Formula; Symmetry; Functional; Result
Hf2CuAg; P4mm; DFT (r2SCAN); enthalpy of formation -0.11 eV per atom
Sr₂Pd₃CuSn₄; P4̄m2; DFT (r2SCAN); crystallographic density Dx 7.45 g/cc
Ba3TeO6; P21/c; DFT (r2SCAN); "effective mass of holes at 11° to the c-axis 5.4 mₑ; mh* (∥ b) 7.2 mₑ; effective mass of holes at 11° to the bc-plane normal 11 mₑ"
Sr₃Pd₂₀Ge₆; Fm3̄m; DFT (r2SCAN); "imaginary part of the interband dielectric function at 0.5 eV 30; imaginary part of the interband dielectric function at 0.75 eV 36; imaginary part of the interband dielectric function at 1 eV 34; imaginary part of the interband dielectric function at 1.25 eV 32; imaginary part of the interband dielectric function at 1.5 eV 23; imaginary part of the interband dielectric function at 2 eV 14"
CdIn₂UCl₈; P2/m; r²SCAN+U; "energy above the ground-state hull 96 meV/atom; crystallographic density Dx 3.68 g/cc"
La₂SeCl₂; R3̄m; r²SCAN+rVV10; "λ at the reflectance dip 660 nm; R_min at the reflectivity dip 29 %"
Na₂MoCl₆; R3̄; r²SCAN+U+rVV10; "in-plane (ab) electron effective mass 2.5 mₑ; electron effective mass along the c axis 3.2 mₑ"
BaMg₄Mn₆O₁₅; Im3̄m; r²SCAN+U; computed VBM-to-CBM gap of the insulating spin channel 3.95 eV
Ba3Pt2Ag2Zn4; P-3m1; DFT (r2SCAN); computed VBM–CBM gap 0.00 eV
PbHgHF₆; P1; DFT (r2SCAN); enthalpy of formation -1.85 eV per atom
Ho₃GaS₆; Cmc2₁; DFT (r2SCAN); "mean atoms-in-molecules (AIM) basin volume for Ho 15.4 Å3; mean atoms-in-molecules (AIM) basin volume for Ga 12.8 Å3; mean atoms-in-molecules (AIM) basin volume for S 27.6 Å3"
Y₃PtAg₂In₃; P6̄2m; DFT (r2SCAN); enthalpy of formation -0.70 eV per atom
CoO₂; C2/m; r²SCAN+U+rVV10; "mean atoms-in-molecules (AIM) basin volume for Co 6.7 Å3; mean atoms-in-molecules (AIM) basin volume for O 11.4 Å3"
Zr₃RhIrAuZn₃; P6̄; DFT (r2SCAN); "imaginary part of the interband dielectric function at 3 eV 14; imaginary part of the interband dielectric function at 5 eV 10"
BaMg4Ge2; P42/mnm; DFT (r2SCAN); "NN Mg–Ge separation 2.84 Å; NN Ba–Ge separation 3.48 Å"
Zr₃CuN; Cmcm; DFT (r2SCAN); "NN Zr–N separation 2.26 Å; NN Zr–Cu separation 2.73 Å"
Sc₆Co₂Cu; Immm; DFT (r2SCAN); "nearest-neighbour Co–Co distance 2.19 Å; NN Sc–Co separation 2.50 Å; NN Sc–Cu separation 2.79 Å"
YbAgSi; P6̄2m; DFT (r2SCAN); on-site magnetic moment m_Yb 0.40 μ_B
MoNi₄Pt₃; Immm; DFT (r2SCAN); "ħω_p 3.77 eV; square root of the mean-square Fermi velocity 2.39 ×10⁵ m/s; figure of merit ρ0λ 9.82 ×10⁻¹⁶ Ω m²; lowest plasma frequency ωp 3.19 eV; largest intraband plasma frequency 4.03 eV; electrical resistivity times electron mean free path (ρ·λ) for transport along the best axis 8.48 ×10⁻¹⁶ Ω m²"
Hf₂MoB₆; P6/mmm; DFT (r2SCAN); "mean atoms-in-molecules (AIM) basin volume for Hf 11.1 Å3; mean atoms-in-molecules (AIM) basin volume for Mo 12.8 Å3; mean atoms-in-molecules (AIM) basin volume for B 8.4 Å3"
Sc₆Ge₂AsS₃; C2/m; DFT (r2SCAN); "ħω_p 3.34 eV; square root of the mean-square Fermi velocity 6.32 ×10⁵ m/s; figure of merit ρ0λ 28.8 ×10⁻¹⁶ Ω m²; lowest plasma frequency ωp 3.10 eV; largest intraband plasma frequency 3.47 eV; electrical resistivity times electron mean free path (ρ·λ) for transport along the best axis 26.0 ×10⁻¹⁶ Ω m²"
TiCrRhAl; F4̄3m; DFT (r2SCAN); "σ_abs/V for a small spherical nanoparticle in water at λ = 400–700 nm 10 μm²/μm³; σ_abs/V for a small spherical nanoparticle in water at λ = 700–1350 nm 2.8 μm²/μm³"
Sc2Ta4Al3C3; C2/c; DFT (r2SCAN); computed SOC-corrected band gap 0.00 eV
Mg₃RhZn; Pmmn; DFT (r2SCAN); computed VBM–CBM gap 0.00 eV